DFT results

Cs3Bi(PO4)2 [P-3m1] by HSE => calculated band gap 5.11 eV
Na14Cd2O9 [P-3, no. 147] by HSE => calculated band gap 2.89 eV
Pr2O2(CN2) [P-3m1, no. 164] by HSE (remark: 4f levels left out) => calculated band gap 4.92 eV
La2Pd6As [C2/m, no. 12] by r²SCAN => calculated band gap 0.00 eV
Sr5Au2N2 [C2/m, no. 12] by HSE => calculated band gap 0.00 eV
NaMnInCl6 [P4_2nm, no. 102] by r2SCAN+U+rVV10 => calculated band gap 3.23 eV
LaVON2 [P1, no. 1] by HSE => calculated band gap 1.84 eV
Na2CuNbS4 [P-42m] by HSE => calculated band gap 3.01 eV
C6H4BCl3N2Se [C2/m] by HSE => calculated band gap 2.33 eV
RuAgP [P4/nmm, no. 129] by HSE => calculated band gap 0.00 eV
LaPd5As [P4/mmm] by HSE => calculated band gap 0.00 eV
Fr2K5O2Br3 [I4/mmm] by HSE => calculated band gap 2.16 eV
Ba2GaF8 [P-1, no. 2] by r²SCAN => calculated band gap 0.00 eV
La4ScSb5 [I4/mmm, no. 139] by r2SCAN+rVV10 => calculated band gap 0.00 eV
C12H12Br2N4O3 [P2_1, no. 4] by r2SCAN+rVV10 => calculated band gap 3.61 eV
C9H12ClN [P-1, no. 2] by HSE => calculated band gap 3.91 eV
C13H13N3O5 [P-1, no. 2] by HSE => calculated band gap 2.06 eV
cobaltoblödite (Na2Co(SO4)2·4H2O) by HSE => calculated band gap 5.10 eV
MnInCl2F [P4/mmm] by HSE => calculated band gap 2.49 eV
orthorhombic zinc silicon nitride [Pna2_1, no. 33] by GW (G0W0 from r2SCAN) => calculated band gap 5.23 eV
MgBeSn2As4 [I-4, no. 82] by GW (G0W0 from r2SCAN) => calculated band gap 1.41 eV
Ti5TaO12 [C2/m] by GW (G0W0 from HSE06) => calculated band gap 1.00 eV
SrCa2MgAg4 [R-3m, no. 166] by r²SCAN => calculated band gap 0.00 eV
La2Ir2Te [P6_3/mmc, no. 194] by r2SCAN+rVV10 => calculated band gap 0.00 eV